Simulation summary

We ran harmonic transition-state theory on optB88-vdW//rev-vdW-DF2 on the reaction Ni(iPr-amd)* → Ni(CH3CH(CH3)NC(CH3)NC(CH3)CH3)* + H* on Al-terminated NiAl(100) (iPr-amd: N,N'-diisopropylacetamidinate) (remark: the same calculation in rev-vdW-DF2 missed its lab check on barriers; the barrier may be too low, as DFT didn't follow the whole path) and found that its log10 of the forward rate constant in s⁻¹ (200 °C) is 6.3, its log10 of the forward rate constant in s⁻¹ (300 °C) is 7.5, its log10 of the forward rate constant in s⁻¹ (400 °C) is 8.4 and its log10 of the backward rate constant in s⁻¹ (300 °C, per site at unit coverages) is 3.6.
When CoCl(ads) on (Al,Co)-terminated CoAl(110) with H preadsorbed at 6.6 nm⁻² (0.91 nm² of surface per periodic cell) is calculated with rev-vdW-DF2, the net Bader charge on the adsorbate is -0.48 e, the work function change on adsorption is 0.79 eV and the highest harmonic wavenumber of the adsorbate is 430 cm-1.
When the gas-phase reaction of AlH(CH₃)₂ with (CH₃)₃CNH₂ to form Al((CH₃)₃CNH)(CH₃)₂ by proton transfer and H₂ elimination is calculated with PBE0-D3(BJ)//ωB97X-D3(BJ), the reaction enthalpy at 298 K is -80.4 kJ/mol.
We ran r2SCAN+rVV10 on the removal of one surface atom as InCl(g) on initially bare In0.5Ga0.5As(110), after adsorbing 5.5 Cl per nm² (1.46 nm² cell) (remark: not checked against measurements; a rebuilt layer, which a real surface needn't reach; an upper bound; the alloy is an ordered stand-in) and found that its removal energy (at the easiest site found, with any ligands taken from the surface) is 2.28 eV.
When non-polar orthorhombic (Pbcn) ZrO2 with Ba on 6.25% of the cation sites and Ta on 12.5% of the cation sites (stress-free, one quasi-random Zr26Ta4Ba2O64 cell) is calculated with r2SCAN+rVV10, the effective coordination number of O is 2.7 and the mean bond length of O is 2.084 Å.
When NH₃* → NH₂* + H* on Ru(0001) precovered with 1.3 cod nm⁻² (1.59 nm² cell, cod: 1,5-cyclooctadiene) is calculated with r2SCAN+rVV10//rev-vdW-DF2 (remark: not checked against measurements), the reaction energy (each species adsorbed separately) is -0.30 eV.
We ran HSE06 on a Si vacancy near the interface of SiO2 on relaxed Si0.5Ge0.5(001) (4.9 Å into the Si0.5Ge0.5 from interface 2, at a site bonded to 2 Ge + 2 Si) (remark: one site in one model; a metastable level; a nearby site is lower; a lower state of another sort isn't counted; this method missed its lab check; includes rebonding) and found that its vertical level above valence band of Si0.5Ge0.5 (charge 0 to -1) is 0.81 eV, its relaxation energy after the vertical transition (charge 0 to -1) is 0.26 eV, its vertical level above valence band of Si0.5Ge0.5 (charge -1 to 0) is 0.21 eV, its relaxation energy after the vertical transition (charge -1 to 0) is 0.35 eV and its mass-weighted displacement ΔQ between the charge states (0/-1) is 8.7 amu^½ Å.
We ran transition-state theory on rev-vdW-DF2//r2SCAN+rVV10 on the reaction O-H* + Al(OMe)3 → O-Al(OMe)2* + MeOH (first ligand exchange) on hydroxylated α-Al₂O₃ (0001) with a bridging OH density of 15.3 nm⁻² (calculated in a cell of 1.37 square nanometers) (remark: r2SCAN+rVV10 missed its lab check on barriers; the products lie above the transition state) and found that its log10 of the rate constant of crossing the barrier in s⁻¹ (from the adsorbed state, 100 °C) is 11.1, its log10 of the rate constant of crossing the barrier in s⁻¹ (from the adsorbed state, 200 °C) is 11.5, its log10 of the rate constant of crossing the barrier in s⁻¹ (from the adsorbed state, 300 °C) is 11.8 and its log10 of the rate constant of crossing the barrier in s⁻¹ (from the adsorbed state, 400 °C) is 12.0.
We ran r2SCAN on Y/Cl co-substituted tetragonal ZrO₂ of space group P42/nmc, with Y on 6.25% of cation sites and Cl on 3.12% of anion sites (fully relaxed, single Zr₃₀Y₂O₆₂Cl₂ SQS) (remark: the same calculation in r2SCAN+rVV10 missed its lab check) and found that its energy relative to the polar Pca21 phase is 28.5 meV per formula unit.
When Rh diffusing by the vacancy mechanism in moly disilicide (I4/mmm) (begun from Rh on an Si site and an Si vacancy, lowest pair configuration with Rh relocated to an Mo site) is calculated with optB86b-vdW on r2SCAN geometries (remark: not checked against measurements; may not be converged with the cell's size; the host rearranges differently round the pair and the lone vacancy), the solute-vacancy binding energy (positive if they attract) is 0.83 eV.
We ran PBEsol ΔSCF on r2SCAN+rVV10 geometries on a C atom (bonded to O and S, and to O of the surface) of intact adsorbed COS on hydroxylated m-HfO₂(-111) with terminal and bridging OH coverages of 2.3 and 2.3 nm⁻² (0.76 nm⁻² coverage) (remark: its lab check passed, but had no case like this; at best metastable, as a reacted form is lower; less sure, as electrons probably drifted into a level that the hole pulls down) and found that its core-level C 1s binding energy (from the vacuum level of the adsorbate-free surface, calibrated to one measured line) is 293.65 eV.
We ran rev-vdW-DF2//r2SCAN+rVV10 on the reaction PH3(g) + Cl* → PH2* + HCl(g) (exchange with a surface group; the molecule's H atom bonds to the surface group's Cl atom, and the rest of the molecule stays on the surface) at a surface In atom on otherwise clean InAs(110) surface (H on an adjacent As, 1.57 nm² surface cell) (remark: not checked against measurements) and found that its adsorption energy before reaction (negative if bound) is -0.75 eV and its reaction energy (from the separated reactants to the separated products) is 0.93 eV.
We ran HISS on H at an interstitial site in amorphous In-Ga-Sn oxide (In:Ga:Sn = 1:1:1 at. ratio) (EF at the CBM, referenced to ½H₂) (remark: a learned potential made the glass; not checked against measurements; some of its traps are shallow in r2SCAN, and may ionise in a larger cell) and found that its standard deviation over sites of the formation energy (charge -1) is 0.46 eV.
We ran rev-vdW-DF2//r2SCAN+rVV10 on a neutral As atom on P's site in clean GaP(001)-(2×4) with surface heterodimers (cell cross-section 2.36 nm² parallel to the surface) (remark: r2SCAN+rVV10 missed its lab check) and found that its segregation energy from the seventh atomic layer to the top atomic layer (negative if favourable) is -0.36 eV, its segregation energy from the seventh atomic layer to the third atomic layer (negative if favourable) is -0.16 eV and its segregation energy from the seventh atomic layer to the fifth atomic layer (negative if favourable) is -0.05 eV.
When the reaction Al(N(CH3)2)(CH3O)* → Al(N(CH3)2)* + CH3O* on Al-terminated D023-ZrAl3(110) is calculated with RPBE//rev-vdW-DF2 (remark: this method puts whole depositions too far uphill), the reaction energy (each species adsorbed separately) is 0.15 eV.
When a t-ZrO₂ (101) slab in vacuum (P42/nmc, 6 cation layers) (indexed on a 3.6 × 3.6 × 5.2 Å cell, with 2 H2O taken up on each face, doped with 2 N for O and 1 O vacancy per 45 Å² cell, dopants in the outermost cation layer) is calculated with PBEsol on r2SCAN+rVV10 geometries (remark: not checked against measurements; sensitive to the arrangement of H), the change on doping in the vacuum-level step (face near the dopants minus far face) is -0.27 eV.
When the reaction B(C2H5)3(g) → B(C2H5)2* + C2H5* (dissociative adsorption; B(C2H5)2 goes to the N atom and C2H5 to the Al atom) at two top atoms that face each other across a trough (bare Al and bare N) on clean (10-10) surface of AlN (calculated in a cell of 1.23 square nanometers) is calculated with r2SCAN+rVV10, the change in the cell's outward dipole (at the transition state, from the surface before the step) is 0.48 e Å and the change in the cell's outward dipole (with the products adsorbed, from the surface before the step) is 0.47 e Å.
When a single interstitial Ba atom in a-Si₂N₂O (averaged over the lowest-energy site in each cell) is calculated with HSE06 on r2SCAN geometries (remark: not checked against measurements; a learned potential made the glass; the guest binds to a flaw of the glass in some cells; a charge between them is left out, as it didn't stay on the guest), the transition level above valence band (+2/0) is 2.37 eV.
We ran LAK with a full core hole on r2SCAN geometries on an O atom (neighbours Zn at 1.90 Å (which has 4 O), Ga at 2.06 Å (5 O), In at 2.15 Å (6 O), In at 2.33 Å (6 O)) in amorphous indium gallium zinc oxide with an atomic ratio of In:Ga:Zn = 2:3:1 (sample from quench run 6, no defects, structurally rearranged to lower energy, line broadening of 1 eV, absolute energy scale set by the measured peak of ZnO) (remark: such values missed their lab check; a learned potential made the glass) and found that its onset of the O K-edge absorption (where the cross-section reaches 0.25 Mb) is 532.04 eV, its centroid of the O K-edge absorption (over 528 to 548 eV) is 537.94 eV, its peak energy of the O K-edge absorption (1st of 3 peaks) is 533.7 eV, its peak energy of the O K-edge absorption (2nd of 3 peaks) is 538.1 eV and its peak energy of the O K-edge absorption (3rd of 3 peaks) is 543.2 eV.
We ran ωB97X-D3(BJ) on the gas-phase reaction of Ru(CH₂CHCHCH₂)(CO)₂ with CH₄ giving the oxidative-addition product RuH(CH₂CHCHCH₂)(CH₃)(CO)₂ and found that its transition-state entropy at 298 K and 1 bar (relative to the separated reactants, singlet path, step 2 of 2) is -143.9 J/(mol K) and its zero-point contribution to the transition-state enthalpy (relative to the separated reactants, singlet path, step 2 of 2) is -0.3 kJ/mol.
We ran HSE06 on Ag at the Al position (Ag_Al) in normal spinel magnesium aluminium oxide (remark: this charge state isn't settled) and found that its distance from the Ag atom to its nearest neighbour, O (charge -1) is 2.12 Å, its displacement of the Ag atom from the lattice site (charge -1) is 0.00 Å, its distance from the Ag atom to its nearest neighbour, O (charge -2) is 2.29 Å and its displacement of the Ag atom from the lattice site (charge -2) is 0.05 Å.
When an O atom (bonded to 4 Zn; 2.78 Å from the defect) at an O vacancy holding one H (charge -1; as H on metal; the missing O was bonded to 1 Ga and 3 Zn; nearest metals Ga at 1.6 Å, Zn at 1.7 Å, Zn at 2.1 Å, Zn at 2.2 Å and Zn at 3.0 Å) in amorphous oxide of Ga and Zn in the atomic ratio 1:5 is calculated with LAK on r2SCAN geometries (remark: such values missed their lab check; a learned potential made the glass; it may ionize in a larger cell; metals trap two of the electrons, and in HSE06 such forms are almost never as stable as charge +1), the quadrupole coupling C_Q of ¹⁷O is -1.71 MHz.
When the ligand transfer O* + TaF5 → O-TaF4* + F*, which hands F to a top In atom (originally bonded to 5 O) on clean bixbyite In₂O₃(111) (simulation cell with a 1.78 nm² cross-section parallel to the surface) is calculated with r2SCAN+rVV10 (remark: the ligand ends on another atom), the zero-point correction to the reaction energy (from the separated reactants to the product) is 0.04 eV.
When an O vacancy with one H 2.4 Å away (charge 0; as H on metal; the missing O was bonded to 2 In and 1 Ga; the metals nearest to the vacant site are Ga at 1.7 Å, In at 2.0 Å, In at 2.6 Å, In at 3.1 Å and Ga at 3.5 Å) in amorphous oxide of In and Ga in the atomic ratio 1:2 is calculated with HSE06 on r2SCAN geometries (remark: not checked against measurements; a learned potential made the glass; this form is never the stable one in HSE06), the standard deviation of the whole ESR pattern from In, Ga and H hyperfine splittings is 134.4 mT, the standard deviation of the whole ESR pattern from In, Ga and H hyperfine splittings (without the nucleus that adds most) is 19.0 mT and the participation ratio of the spin (as a share of a cell of about 180 atoms) is 0.024.
When V_Ga near the interface of SiO₂ on polar Al₀.₂₅Ga₀.₇₅N surfaces (3.9 Å into the Al0.25Ga0.75N from interface 2, the N face, (000-1), of Al0.25Ga0.75N against SiO2, at a site bonded to 4 N, Fermi level at the VBM of Al0.25Ga0.75N, against α-Ga) is calculated with r2SCAN (remark: one site in one model; the defect moves or rebonds away from this site; not checked against measurements), the formation energy (charge +2) is 6.17 eV.
When one Nb adatom at the A step of Co(0001), the step with a square microfacet is calculated with transition-state theory on RPBE (remark: the same calculation in r2SCAN+rVV10 missed its lab check on barriers), the rate per path of hopping on the terrace (25 °C) is 1.7e+08 s⁻¹, the rate per path of hopping on the terrace (100 °C) is 1.2e+09 s⁻¹, the rate per path of hopping on the terrace (250 °C) is 1.1e+10 s⁻¹ and the rate per path of hopping on the terrace (400 °C) is 3.7e+10 s⁻¹.
When the Au-Te pair (Au_Si–Te_Si) in diamond cubic elemental silicon (Fd-3m) (charge 0, spin 1/2, about Cs symmetry, nucleus: Si with 3 Si at 2.32 to 2.36 Å and 1 Au at 2.37 Å, 2.37 Å from the atom with the most spin, mean of 2 alike) is calculated with HSE06 (remark: the isotropic part lacks core polarization), the principal ²⁹Si hyperfine value (smallest in size) is -77.0 MHz, the principal ²⁹Si hyperfine value (middle in size) is -78.5 MHz and the principal ²⁹Si hyperfine value (largest in size) is -144 MHz.
When an adlayer of Cp on Al-terminated Ni2Al3(10-11) (1.21 nm² cell) is calculated with r2SCAN+rVV10//rev-vdW-DF2 (remark: not checked against measurements), the mean formation energy per adsorbate (0.8 per nm², against CH4(g) and H2(g)) is 5.03 eV, the mean formation energy per adsorbate (1.7 per nm², against CH4(g) and H2(g)) is 5.19 eV, the mean formation energy per adsorbate (2.5 per nm², against CH4(g) and H2(g)) is 5.31 eV, the mean formation energy per adsorbate (3.3 per nm², against CH4(g) and H2(g)) is 5.52 eV, the mean formation energy per adsorbate (4.1 per nm², against CH4(g) and H2(g)) is 5.94 eV and the mean formation energy per adsorbate (5.0 per nm², against CH4(g) and H2(g)) is 6.30 eV.
We ran r2SCAN+rVV10 on a gain peak (mostly the symmetric C-H stretch of CH3 bonded to N) in the infrared difference spectrum (after less before, reacting groups only, field normal to the surface, 20 cm-1 line width) of the step Hf(NMe2)4 → Hf(NMe2)3* + NMe2* on adsorbate-free Ir(111) (cell covering 1.0 square nanometres) (remark: not checked against measurements; the product may have lower forms) and found that its infrared intensity gained (per cell, as that of one line of the same height) is 55 km/mol.
When Rh at the Ta position (Rh_Ta) in ferroelectric lithium metatantalate (R3c) is calculated with DD-RSH-CAM (remark: a further charge may be stable), the lowest stable charge is -4 e.
We ran PBEsol on r2SCAN geometries on a primary knock-on phosphorus atom in gallium monophosphide (F-43m) (14.3 eV PKA bonded to 4 Ga, 144-atom supercell, 0 K, recoil along [0.75 0.4 1], 54° from the direction to a bonded neighbor, impact parameter 1.3 Å relative to the P atom 3.6 Å ahead, single trajectory) (remark: not checked against measurements) and found that its energy stored in the relaxed damage is 3.21 eV.
We ran r2SCAN+rVV10 on a free-standing (101) film of 8 cation layers cut from polar orthorhombic (Pca21) Hf0.5Zr0.5O2 (polar axis c, Hf and Zr in alternate planes, with 1 HF taken up on each face per 37 Å² cell) (remark: not checked against measurements; it may have no barrier to the lower form; only metastable) and found that its polar displacement in the film's middle as a share of the bulk's (along the bulk's direction) is 51 %, its polar displacement of the cations relative to the anions in the film's middle (in-plane magnitude) is 0.154 Å and its polar displacement of the cations relative to the anions in the film's middle (toward the positive face) is 0.054 Å.